DFT results

Crystal, Space group, Method, Result
KPb2Mg2V3O12, I41/acd, r²SCAN+U, elastic shear modulus 48 GPa; elastic modulus 125 GPa
ThVO4Br, P-1, r²SCAN+rVV10, ρ_calc 5.75 g/cm³; cohesive energy (E_coh) 6.50 eV per atom
TiVO3, R-3, "r²SCAN, at 300 K with vibrations", "mean atomic volume at T = 300 K (r²SCAN, lattice vibrations included) 10.38 Å³/atom"
Fe5Ni4Si18, I4/mmm, r2SCAN meta-GGA, magnetization M 0.0 Bohr magnetons per atom